Calculated properties

At the DFT-HSE06 level, Be migration by the interstitial mechanism in CuAu-I ordered InGaAs2 [P-4m2] (an ordered alloy, path: the lowest for long-range travel within one plane, charge +2) (remark: a rival form or path lies close; not checked against measurements) shows a migration volume (positive if pressure raises the barrier) of 1.1 Å³, a slope of the migration barrier with tensile biaxial strain in the (001) plane of -9 meV/%, a slope of the migration barrier with tensile strain under uniaxial stress along [100] of the tetragonal cell (minimum over orientations) of -19 meV/% and a slope of the migration barrier with tensile strain under uniaxial stress along [100] of the tetragonal cell (maximum over orientations) of 10 meV/%.

According to RPBE, V(Rh)-mediated Re(Rh) diffusion in rhodium (path: the lowest for long-range travel) (remark: a rival form or path lies close; the same calculation in PBEsol missed its lab check) has a migration volume (positive if pressure raises the barrier) of 3.1 Å³, a slope of the migration barrier with tensile biaxial strain in the (111) plane (minimum over orientations) of -89 meV/%, a slope of the migration barrier with tensile biaxial strain in the (111) plane (maximum over orientations) of -47 meV/%, a slope of the migration barrier with tensile strain under uniaxial stress along [100] (minimum over orientations) of -115 meV/% and a slope of the migration barrier with tensile strain under uniaxial stress along [100] (maximum over orientations) of 30 meV/%.

According to DFT-r2SCAN, Agᵢ diffusion in sapphire (alumina) (path: the lowest for long-range travel, charge +2) (remark: a rival form or path lies close; not checked against measurements) has a migration volume (positive if pressure raises the barrier) of 4.9 Å³.

At the DFT-HSE06 level, Hᵢ diffusion in ordered Hf₀.₅Zr₀.₅O₂ [#7] (an ordered alloy, path: the lowest for long-range travel within one plane, charge +1) (remark: a rival form or path lies close; not checked against measurements) shows a migration volume (positive if pressure raises the barrier) of 0.7 Å³, a slope of the migration barrier with tensile biaxial strain in the (001) plane of -47 meV/% and a slope of the migration barrier with tensile strain under uniaxial stress along [100] of -22 meV/%.

At the DFT-PBEsol level, V(O)-mediated F(O) diffusion in ferroelectric orthorhombic hafnium oxide (path: the lowest for long-range travel along one line, charge +3) (remark: the pair may not be bound; a rival form or path lies close; not checked against measurements) shows a migration volume (positive if pressure raises the barrier) of 1.4 Å³, a slope of the migration barrier with tensile biaxial strain in the (001) plane of -15 meV/% and a slope of the migration barrier with tensile strain under uniaxial stress along [100] of 18 meV/%.

According to RPBE, V(Si)-mediated Ge(Si) diffusion in MnP-type nickel monosilicide [#62] (path: the lowest for long-range travel along one line) (remark: a rival form or path lies close; not checked against measurements) has a migration volume (positive if pressure raises the barrier) of 5.2 Å³, a slope of the migration barrier with tensile biaxial strain in the (001) plane of -75 meV/% and a slope of the migration barrier with tensile strain under uniaxial stress along [100] of -46 meV/%.

At the RPBE level, V(Si)-mediated Ge(Si) diffusion in C54 titanium disilicide [#70] (path: the lowest for long-range travel along one line) (remark: a rival form or path lies close; not checked against measurements) shows a migration volume (positive if pressure raises the barrier) of 1.5 Å³, a slope of the migration barrier with tensile biaxial strain in the (001) plane of -7 meV/% and a slope of the migration barrier with tensile strain under uniaxial stress along [100] of -22 meV/%.

According to DFT-r2SCAN, Beᵢ diffusion in germanium (path: the lowest for long-range travel, charge +2) (remark: this method missed its lab check) has a migration volume (positive if pressure raises the barrier) of -3.0 Å³, a slope of the migration barrier with tensile biaxial strain in the (001) plane of 17 meV/% and a slope of the migration barrier with tensile strain under uniaxial stress along [110] of 8 meV/%.

At the DFT-r2SCAN level, In migration by the vacancy mechanism in MgO [Fm-3m] (path: the lowest for long-range travel, on Mg's site, paired with a vacancy of Mg, charge -1) (remark: a rival form or path lies close; not checked against measurements) shows a migration volume (positive if pressure raises the barrier) of 2.7 Å³, a slope of the migration barrier with tensile biaxial strain in the (001) plane (minimum over orientations) of -115 meV/%, a slope of the migration barrier with tensile biaxial strain in the (001) plane (maximum over orientations) of -1 meV/%, a slope of the migration barrier with tensile strain under uniaxial stress along [110] (minimum over orientations) of -168 meV/% and a slope of the migration barrier with tensile strain under uniaxial stress along [110] (maximum over orientations) of 59 meV/%.

According to DFT-HSE06, Feᵢ diffusion in 4H-silicon carbide (path: the lowest for long-range travel within one plane, charge +2) (remark: a change of spin could lower the barrier; a rival form or path lies close; not checked against measurements) has a migration volume (positive if pressure raises the barrier) of 9.8 Å³.

At the DFT-HSE06 level, Feᵢ diffusion in diamond (carbon) (path: the lowest for long-range travel, charge +1) (remark: the same calculation in r2SCAN missed its lab check) shows a migration volume (positive if pressure raises the barrier) of 1.5 Å³, a slope of the migration barrier with tensile biaxial strain in the (001) plane (minimum over orientations) of -131 meV/%, a slope of the migration barrier with tensile biaxial strain in the (001) plane (maximum over orientations) of -52 meV/%, a slope of the migration barrier with tensile strain under uniaxial stress along [110] (minimum over orientations) of -133 meV/% and a slope of the migration barrier with tensile strain under uniaxial stress along [110] (maximum over orientations) of 82 meV/%.

At the DFT-r2SCAN level, Cuᵢ diffusion in zinc oxide (path: the lowest for long-range travel within one plane, charge +1) (remark: a rival form or path lies close; not checked against measurements) shows a migration volume (positive if pressure raises the barrier) of -2.6 Å³, a slope of the migration barrier with tensile biaxial strain in the (001) plane of 2 meV/%, a slope of the migration barrier with tensile strain under uniaxial stress along [100] (minimum over orientations) of -6 meV/% and a slope of the migration barrier with tensile strain under uniaxial stress along [100] (maximum over orientations) of 8 meV/%.

According to DFT-r2SCAN, Feᵢ diffusion in bixbyite indium oxide (path: the lowest for long-range travel, charge +2) (remark: a rival form or path lies close; not checked against measurements) has a migration volume (positive if pressure raises the barrier) of 3.9 Å³.

According to DFT-HSE06, Mnᵢ diffusion in monoclinic zirconia [#14] (path: the lowest for long-range travel along one line, charge +3) (remark: a rival form or path lies close; not checked against measurements) has a migration volume (positive if pressure raises the barrier) of 6.4 Å³.

According to DFT-PBEsol, Pᵢ diffusion in calcium fluoride [#225] (path: the lowest for long-range travel within one plane, charge -1) (remark: a rival form or path lies close; not checked against measurements) has a migration volume (positive if pressure raises the barrier) of -1.5 Å³, a slope of the migration barrier with tensile biaxial strain in the (001) plane (minimum over orientations) of -92 meV/%, a slope of the migration barrier with tensile biaxial strain in the (001) plane (maximum over orientations) of 64 meV/%, a slope of the migration barrier with tensile strain under uniaxial stress along [110] (minimum over orientations) of -133 meV/% and a slope of the migration barrier with tensile strain under uniaxial stress along [110] (maximum over orientations) of 85 meV/%.

According to DFT-HSE06, Asᵢ diffusion in silicon (path: the lowest for long-range travel, charge -1) (remark: the same calculation in r2SCAN missed its lab check) has a migration volume (positive if pressure raises the barrier) of 1.0 Å³, a slope of the migration barrier with tensile biaxial strain in the (001) plane (minimum over orientations) of -110 meV/%, a slope of the migration barrier with tensile biaxial strain in the (001) plane (maximum over orientations) of 198 meV/%, a slope of the migration barrier with tensile strain under uniaxial stress along [110] (minimum over orientations) of -56 meV/% and a slope of the migration barrier with tensile strain under uniaxial stress along [110] (maximum over orientations) of 111 meV/%.

According to RPBE, V(Ta)-mediated In(Ta) diffusion in WC-type tantalum nitride (path: the lowest for long-range travel within one plane) (remark: a rival form or path lies close; not checked against measurements) has a migration volume (positive if pressure raises the barrier) of 2.0 Å³, a slope of the migration barrier with tensile biaxial strain in the (001) plane of -85 meV/%, a slope of the migration barrier with tensile strain under uniaxial stress along [100] (minimum over orientations) of -81 meV/% and a slope of the migration barrier with tensile strain under uniaxial stress along [100] (maximum over orientations) of 72 meV/%.

At the DFT-PBEsol level, Bᵢ diffusion in gold (path: the lowest for long-range travel) (remark: this method missed its lab check) shows a migration volume (positive if pressure raises the barrier) of 3.0 Å³, a slope of the migration barrier with tensile biaxial strain in the (111) plane (minimum over orientations) of -135 meV/%, a slope of the migration barrier with tensile biaxial strain in the (111) plane (maximum over orientations) of 18 meV/% and a slope of the migration barrier with tensile strain under uniaxial stress along [100] of -2 meV/%.

At the DFT-r2SCAN level, Fᵢ diffusion in α-quartz germanium dioxide (path: the lowest for long-range travel along one line, charge -1) (remark: a rival form or path lies close; not checked against measurements) shows a migration volume (positive if pressure raises the barrier) of -10.5 Å³, a slope of the migration barrier with tensile biaxial strain in the (001) plane of 55 meV/%, a slope of the migration barrier with tensile strain under uniaxial stress along [100] (minimum over orientations) of 13 meV/% and a slope of the migration barrier with tensile strain under uniaxial stress along [100] (maximum over orientations) of 29 meV/%.

According to DFT-HSE06, Pᵢ diffusion in zincblende zinc sulfide (path: the lowest for long-range travel, charge -1) (remark: a rival form or path lies close; not checked against measurements) has a migration volume (positive if pressure raises the barrier) of 0.6 Å³, a slope of the migration barrier with tensile biaxial strain in the (001) plane (minimum over orientations) of -39 meV/%, a slope of the migration barrier with tensile biaxial strain in the (001) plane (maximum over orientations) of 57 meV/%, a slope of the migration barrier with tensile strain under uniaxial stress along [110] (minimum over orientations) of -34 meV/% and a slope of the migration barrier with tensile strain under uniaxial stress along [110] (maximum over orientations) of 63 meV/%.

At the DFT-r2SCAN level, F migration by the interstitial mechanism in cubic BAs [F-43m] (path: the lowest for long-range travel, charge -1) (remark: a rival form or path lies close; not checked against measurements) shows a migration volume (positive if pressure raises the barrier) of 3.5 Å³, a slope of the migration barrier with tensile biaxial strain in the (001) plane (minimum over orientations) of -84 meV/%, a slope of the migration barrier with tensile biaxial strain in the (001) plane (maximum over orientations) of 25 meV/%, a slope of the migration barrier with tensile strain under uniaxial stress along [110] (minimum over orientations) of -151 meV/% and a slope of the migration barrier with tensile strain under uniaxial stress along [110] (maximum over orientations) of 69 meV/%.

At the DFT-r2SCAN level, V(Ru)-mediated Mg(Ru) diffusion in ruthenium (path: the lowest for long-range travel) (remark: a rival form or path lies close; the same calculation in PBEsol missed its lab check) shows a migration volume (positive if pressure raises the barrier) of 1.6 Å³, a slope of the migration barrier with tensile biaxial strain in the (001) plane of -66 meV/%, a slope of the migration barrier with tensile strain under uniaxial stress along [100] (minimum over orientations) of -54 meV/% and a slope of the migration barrier with tensile strain under uniaxial stress along [100] (maximum over orientations) of 34 meV/%.

At the RPBE level, Pd migration by the vacancy mechanism in Al [Fm-3m] (path: the lowest for long-range travel, on Al's site, paired with a vacancy of Al) (remark: a rival form or path lies close; the same calculation in PBEsol missed its lab check) shows a migration volume (positive if pressure raises the barrier) of 5.4 Å³, a slope of the migration barrier with tensile biaxial strain in the (111) plane (minimum over orientations) of -46 meV/%, a slope of the migration barrier with tensile biaxial strain in the (111) plane (maximum over orientations) of -9 meV/%, a slope of the migration barrier with tensile strain under uniaxial stress along [100] (minimum over orientations) of -40 meV/% and a slope of the migration barrier with tensile strain under uniaxial stress along [100] (maximum over orientations) of 9 meV/%.

According to DFT-r2SCAN, Ag migration by the vacancy mechanism in W [Im-3m] (path: the lowest for long-range travel, on W's site, paired with a vacancy of W) (remark: the same calculation in PBEsol missed its lab check) has a migration volume (positive if pressure raises the barrier) of 1.0 Å³, a slope of the migration barrier with tensile biaxial strain in the (110) plane (minimum over orientations) of -100 meV/%, a slope of the migration barrier with tensile biaxial strain in the (110) plane (maximum over orientations) of 54 meV/%, a slope of the migration barrier with tensile strain under uniaxial stress along [100] (minimum over orientations) of -10 meV/% and a slope of the migration barrier with tensile strain under uniaxial stress along [100] (maximum over orientations) of -8 meV/%.

At the DFT-HSE06 level, V(Ga)-mediated Ti(Ga) diffusion in gallium arsenide (path: the lowest for long-range travel, charge -2) (remark: a rival form or path lies close; the same calculation in r2SCAN missed its lab check) shows a migration volume (positive if pressure raises the barrier) of 1.5 Å³, a slope of the migration barrier with tensile biaxial strain in the (001) plane (minimum over orientations) of -44 meV/%, a slope of the migration barrier with tensile biaxial strain in the (001) plane (maximum over orientations) of 41 meV/%, a slope of the migration barrier with tensile strain under uniaxial stress along [110] (minimum over orientations) of -37 meV/% and a slope of the migration barrier with tensile strain under uniaxial stress along [110] (maximum over orientations) of 35 meV/%.

According to DFT-PBEsol, interstitial vanadium diffusion in aluminum nitride (path: the lowest for long-range travel within one plane, charge +2) (remark: depends on the cell's size; a rival form or path lies close; not checked against measurements) has a migration volume (positive if pressure raises the barrier) of 5.3 Å³.

According to DFT-r2SCAN, Nᵢ diffusion in tantalum [#229] (path: the lowest for long-range travel) (remark: the same calculation in PBEsol missed its lab check) has a migration volume (positive if pressure raises the barrier) of 2.6 Å³, a slope of the migration barrier with tensile biaxial strain in the (110) plane (minimum over orientations) of -46 meV/%, a slope of the migration barrier with tensile biaxial strain in the (110) plane (maximum over orientations) of -2 meV/%, a slope of the migration barrier with tensile strain under uniaxial stress along [100] (minimum over orientations) of -28 meV/% and a slope of the migration barrier with tensile strain under uniaxial stress along [100] (maximum over orientations) of 31 meV/%.

According to DFT-r2SCAN, V(Ir)-mediated Mn(Ir) diffusion in iridium (path: the lowest for long-range travel) (remark: a rival form or path lies close; the same calculation in PBEsol missed its lab check) has a migration volume (positive if pressure raises the barrier) of 2.3 Å³, a slope of the migration barrier with tensile biaxial strain in the (111) plane (minimum over orientations) of -140 meV/%, a slope of the migration barrier with tensile biaxial strain in the (111) plane (maximum over orientations) of -49 meV/%, a slope of the migration barrier with tensile strain under uniaxial stress along [100] (minimum over orientations) of -153 meV/% and a slope of the migration barrier with tensile strain under uniaxial stress along [100] (maximum over orientations) of 40 meV/%.

According to DFT-PBEsol, Cl migration by the interstitial mechanism in zinc-blende InP [F-43m] (path: the lowest for long-range travel, charge +1) (remark: the same calculation in r2SCAN missed its lab check) has a migration volume (positive if pressure raises the barrier) of 3.3 Å³, a slope of the migration barrier with tensile biaxial strain in the (001) plane (minimum over orientations) of -32 meV/%, a slope of the migration barrier with tensile biaxial strain in the (001) plane (maximum over orientations) of 28 meV/%, a slope of the migration barrier with tensile strain under uniaxial stress along [110] (minimum over orientations) of -16 meV/% and a slope of the migration barrier with tensile strain under uniaxial stress along [110] (maximum over orientations) of 34 meV/%.

According to DD-r2SCAN, Asᵢ diffusion in sinoite (disilicon dinitride oxide) (path: the lowest for long-range travel along one line, charge -1) (remark: a rival form or path lies close; not checked against measurements) has a migration volume (positive if pressure raises the barrier) of 10.5 Å³, a slope of the migration barrier with tensile biaxial strain in the (001) plane of -168 meV/% and a slope of the migration barrier with tensile strain under uniaxial stress along [100] of -23 meV/%.

At the DFT-HSE06 level, Naᵢ diffusion in rhombohedral lanthanum aluminate (path: the lowest for long-range travel, charge +1) (remark: rough, as the host's stress is far from linear; not checked against measurements) shows a migration volume (positive if pressure raises the barrier) of 2.1 Å³, a slope of the migration barrier with tensile biaxial strain in the (001) plane of -222 meV/%, a slope of the migration barrier with tensile strain under uniaxial stress along [100] (minimum over orientations) of -282 meV/% and a slope of the migration barrier with tensile strain under uniaxial stress along [100] (maximum over orientations) of 68 meV/%.

According to DFT-r2SCAN, V(C)-mediated N(C) diffusion in B1 titanium carbide (path: the lowest for long-range travel) (remark: a rival form or path lies close; not checked against measurements) has a migration volume (positive if pressure raises the barrier) of 8.3 Å³, a slope of the migration barrier with tensile biaxial strain in the (001) plane (minimum over orientations) of -312 meV/%, a slope of the migration barrier with tensile biaxial strain in the (001) plane (maximum over orientations) of -153 meV/%, a slope of the migration barrier with tensile strain under uniaxial stress along [100] (minimum over orientations) of -125 meV/% and a slope of the migration barrier with tensile strain under uniaxial stress along [100] (maximum over orientations) of 2 meV/%.